Within r²SCAN+rVV10 shifted to the HSE06 gap, Ag2CdGeTeSe3 (space group Cm) is found to have a calculated excess of the optical onset over the energy gap of 0.05 eV, a lowest photon energy with direct absorption coefficient α_dir ≥ 10 μm⁻¹ of 1.90 eV, a direct-transition absorption coefficient α(589 nm) of 12 per μm and an ideal solar cell efficiency for a 0.5 μm thick absorber with direct absorption only of 21.8 %.
Y3NiGa5 (space group P-62m) was studied in r2SCAN, where its worst-axis resistivity scaling figure of merit ρ0 × λ equals 33.1 ×10⁻¹⁶ Ω m².
Within r2SCAN, Ti3Al5 (space group I4/mmm) is found to have an absorptive part of the interband relative permittivity at 0.5 eV of 39, an absorptive part of the interband relative permittivity at 0.75 eV of 26, an absorptive part of the interband relative permittivity at 1 eV of 26, an absorptive part of the interband relative permittivity at 1.25 eV of 32, an absorptive part of the interband relative permittivity at 1.5 eV of 34 and an absorptive part of the interband relative permittivity at 2 eV of 23.
MgIrNbO6 (space group P4_2nm) was studied in r2SCAN, where its Néel temperature TN equals 80 K, its mean-field estimate of the ordering temperature equals 121 K, its paramagnetic Curie temperature θp equals -106 K, its spin wave (SW) bandwidth WSW equals 37 meV, its maximum spin wave speed c_max equals 16 km s⁻¹ and its lowest magnon propagation speed equals 7.5 km s⁻¹.
Within r2SCAN, LiCu2Se2 (space group P-3m1) is found to have a real part of the relative permittivity at 633 nm of 2.6 and a dielectric loss factor ε″ at 633 nm wavelength of 0.99.
Within r²SCAN+rVV10, Cs2AcPuS4 (space group P2/m) is found to have a μ_0M_s of 0.22 T.
Ca3ScSe4 (space group P4/mmm) was studied in r2SCAN, where its absorptive part of the interband relative permittivity at 0.5 eV equals 0.05, its absorptive part of the interband relative permittivity at 0.75 eV equals 2.8, its absorptive part of the interband relative permittivity at 1 eV equals 6.2, its absorptive part of the interband relative permittivity at 1.25 eV equals 2.7, its absorptive part of the interband relative permittivity at 1.5 eV equals 1.3 and its absorptive part of the interband relative permittivity at 2 eV equals 0.34.
TiNF (space group Pmmn) was studied in r²SCAN+rVV10, where its electron band mass equals 0.76 mₑ.